gaseous MgBr(NH2), name: amidobromomagnesium / binary-encounter-Bethe (BEB) theory on Hartree-Fock orbitals with an ωB97M-V threshold (remark: this method missed its lab check) / maximum of the total ionization cross section σ_ion(E) for electron collisions 9.57 Å²
amorphous LaAlO3, one H2 molecule, at one cell's bottleneck, in a ring of 2 Al, 2 La and 4 O atoms, centred 1.13 Å from the nearest atom of the undisturbed glass, closest contact H to O 1.87 Å / transition-state theory on r²SCAN+rVV10 (remark: not checked against measurements; a learned potential made the glass; bonds of the glass change; for the intact gas, which may also react with the glass; uncertain by an order of magnitude or more; a real film may be far more permeable) / cell-specific log10 permeability (mol/(m s Pa), dilute gas, T = 25 °C) -37.4 / cell-specific log10 permeability (mol/(m s Pa), dilute gas, T = 200 °C) -28.6 / cell-specific log10 permeability (mol/(m s Pa), dilute gas, T = 400 °C) -24.2
wurtzite AlN in #186, V_N-Y_Al, charge -2, spin 1/2, about Cs symmetry, nucleus: N with 4 Al at 1.88 to 1.90 Å, 6.43 Å from the atom with the most spin, mean of 2 alike / DD-PBE0 on HSE06 geometries / ¹⁴N isotropic hyperfine coupling constant 1.88 MHz / axial part b of the ¹⁴N hyperfine interaction (A∥ = a_iso + 2b) 0.17 MHz / quadrupolar coupling constant CQ for nitrogen-14 -0.14 MHz / site spin magnetisation (Voronoi-cell integration) 0.004 electrons
ordered Hf0.5Zr0.5O2 in #7, Ta_Hf-Al_Zr, an ordered alloy, in its lowest form at each charge / r2SCAN (remark: the supercell may bias an open shell's anisotropy; not checked against measurements) / strain derivative of the defect formation energy, dE_f/dε, for biaxial tension in the (001) plane, q = -1, EF at the VBM 135 meV/% / strain derivative of the defect formation energy under uniaxial tension along [100], charge state -1, Fermi level at the VBM 49 meV/%
ZrSiO4 in I41/amd, F on O's site next to a vacancy of O, charge 0, spin 1/2, about Cs symmetry, nucleus: Zr with 7 O at 2.08 to 2.29 Å and 1 F at 2.09 Å, 4.37 Å from the atom with the most spin / HSE06 (remark: hardly checked against measurements for such a metal; this charge is never the stable one; much of the isotropic part may be the PAW potential's error; the isotropic part is numerically unsure by about 3 MHz; the orbital term is left out, and may be large; the isotropic part lacks core polarization) / ⁹¹Zr hyperfine interaction tensor eigenvalue closest to zero -9.53 MHz / ⁹¹Zr hyperfine interaction tensor eigenvalue of second-largest magnitude -9.87 MHz / largest-magnitude principal value of the ⁹¹Zr hyperfine tensor -13.2 MHz
SiMe3Cl adsorbed on fluorinated wurtzite ZnO(0001), with 5.6 bridging F per nm², coverage 0.92 per nm², intact / r²SCAN+rVV10 (remark: not checked against measurements; the slab has an unscreened polarization field; at best metastable, as a reacted form is lower in r2SCAN+rVV10; a bond of the surface opens) / adsorption energy E_ads (negative = exothermic) -1.02 eV
amorphous InGaZnO_x (In/Ga/Zn molar ratio 1/3/6), Zn atom (bonded to 4 O; 2.34 Å from the defect) at an O vacancy holding one H (charge -1; as H on metal; the missing O was bonded to 1 In, 1 Ga and 2 Zn; nearest metals Zn at 1.5 Å, Ga at 1.7 Å, Zn at 2.0 Å, In at 2.6 Å and Ga at 3.5 Å) / r2SCAN (remark: such values missed their lab check; a learned potential made the glass; metals trap two of the electrons, and in HSE06 such forms are almost never as stable as charge +1) / QCC C_Q for Zn-67 -21.9 MHz / asymmetry parameter of the nuclear quadrupole interaction 0.87
the aqueous cleavage of the In-P bond of In(OH)2(H2O)-PH2 (a cluster model of InP) by HBr, 3 further explicit waters, etchant at 1 mol/L, its parts already together, a path on which the metal first binds the new group / ωB97M-V/SMD//B3LYP-D4 (remark: this method missed its lab check; includes the metal's uptake of water; the metal may hold too few waters) / G_rel of the 1st intermediate (intact bond, new metal-bound group other than H2O, T = 25 °C, referenced to separated reactants) -73.2 kJ/mol / relative Gibbs energy of TS2 (3 H transfers, 25 °C, separated reactants = 0) 22.4 kJ/mol / ΔG(IM2) relative to isolated reactants (bond unbroken, new metal-bound group other than H₂O, T = 25 °C) -32.4 kJ/mol
reaction CuI* → Cu* + I* on Al-terminated θ-CuAl2(001) precovered with 21.9 Cu per nm², 1.46 nm² cell / RPBE//rev-vdW-DF2 (remark: this method puts whole depositions too far uphill; the surface itself rearranges; the layer rearranges into a lower form than its reference; an adsorbed state may be short-lived; it may split as it lands; the layer has a lower arrangement that the search missed; the layer is metastable; the products may have a lower form, or attract) / ΔrE for separately adsorbed species 0.95 eV
in-plane migration of the substitutional Zn plus Al-site vacancy pair along the Σ3 (112)[1-10] symmetric tilt boundary of IrAl with the CsCl structure / r2SCAN (remark: not checked against measurements) / segregation energy relative to the same defect in bulk IrAl (negative = favourable) 0.38 eV
gaseous Co(CO)(NO)(PF3), name: carbonyl(nitrosyl)(trifluorophosphine)cobalt / G0W0@ωB97X-D3(BJ)//ωB97X-D3(BJ) (remark: not checked against measurements; spin-contaminated) / ionisation energy of occupied level 1, counted from the highest, degenerate levels grouped 8.3 eV / ionisation energy of occupied level 2, counted from the highest, degenerate levels grouped 8.6 eV / ionisation energy of occupied level 3, counted from the highest, degenerate levels grouped 9.0 eV / ionisation energy of occupied level 4, counted from the highest, degenerate levels grouped 9.1 eV / ionisation energy of occupied level 5, counted from the highest, degenerate levels grouped 9.4 eV / ionisation energy of occupied level 6, counted from the highest, degenerate levels grouped 9.7 eV
amorphous gallium-zinc oxide (1:1 Ga:Zn), Zn atom (bonded to 4 O at 1.95 to 2.01 Å) (the lower in coupling of 2 such), defect-free, quenched sample 4 / HSE06 on r²SCAN geometries (remark: such values missed their lab check; a learned potential made the glass; the sign means little, as η is near 1) / QCC C_Q for Zn-67 -13.5 MHz
unmodified palladium (111), ordered monolayer of the thiol C12H26S (R-SH → RS* + ½ H2, R = dodecyl), 4.36 molecules per nm², 2 per cell / rev-vdW-DF2 (remark: this kind of calculation missed its lab check; r2SCAN+rVV10's magnetism here may be an artefact) / monolayer height, measured from the uncoated surface's highest atom to the molecules' highest atom with H omitted 13.7 Å
NiSi2 in #225, fluorite-type structure, in tension along [100], other stresses relaxed / r2SCAN (remark: past the first instability in r2SCAN) / bond length d of the most stretched Si–Si pair at a tensile strain of 55% 4.172 Å / bond length d of the most stretched Si–Si pair at a tensile strain of 57.5% 4.240 Å / bond length d of the most stretched Si–Si pair at a tensile strain of 60% 4.307 Å / bond length d of the most stretched Si–Si pair at a tensile strain of 62.5% 4.374 Å / bond length d of the most stretched Si–Si pair at a tensile strain of 65% 4.442 Å / bond length d of the most stretched Si–Si pair at a tensile strain of 67.5% 4.509 Å
bare NiSi(010), in the setting Pnma, whose b is the shortest axis, Cl atom (bonded to Ge, and to Si of the surface) of intact adsorbed GeCl4, coverage 0.89 per nm² / r²SCAN+rVV10 (remark: the thin slab distorts; the surface is metastable, as it has a lower form; partly dissociated, with a bond stretched by over 18%; at best metastable, as a reacted form is lower) / chlorine–germanium bond length 2.48 Å / chlorine–silicon bond distance to the surface 2.23 Å / vertical position with respect to the top non-H surface atom prior to adsorption 2.0 Å
subsurface interstitial H under the Si/Ti-terminated TiSi(210) surface, axes b < c < a, 1.0 H atoms/nm², most stable site up to 2.15 Å deep / rev-vdW-DF2 / height of the hydrogen atom over the uppermost atoms of the pristine surface -1.73 Å / nearest H–Ti separation 1.91 Å / q_Bader(H) -0.55 e